Computed values

| compound | symmetry | case | method | remark | surface formation energy [J m⁻²] |
|---|---|---|---|---|---|
| Ba8CuZnGa2N8 (110) | Pmmm, No. 47 | - | r²SCAN+rVV10 | - | 0.7 |
| Ca2Rh3Sb (10-11) | R-3m, No. 166 | - | r2SCAN | - | 1.3 |
| Cs4Si4Te3Se7 (130) | Cc, No. 9 | - | r²SCAN+rVV10 | - | 0.2 |
| LaPt2Si2 (112) | I4/mmm, No. 139 | - | r2SCAN | - | 1.2 |
| LaFe3IrSb12 (12-32) | R-3, No. 148 | no spin | r2SCAN | - | 1.1 |
| AuHg2 (110) | I4/mcm, No. 140 | - | r2SCAN | perhaps lowered by a distortion | 0.4 |
| BeAlCrSe4 | Imma | (010) surface | PBEsol | - | 0.8 |
| SrFe2O4 | P21 | (20-1) surface | r2SCAN | - | 1.2 |
| GeO2 (501) | C2/m, No. 12 | - | r2SCAN | - | 1.1 |
| HgTiS2 (0001) | P63/mmc, No. 194 | - | r2SCAN | perhaps lowered by a distortion | 0.2 |
| MgHf3B8 (0001) | P6/mmm, No. 191 | - | r2SCAN | - | 3.6 |
| SrZn2Sb2 (0001) | P-3m1, No. 164 | - | r²SCAN+rVV10 | - | 0.5 |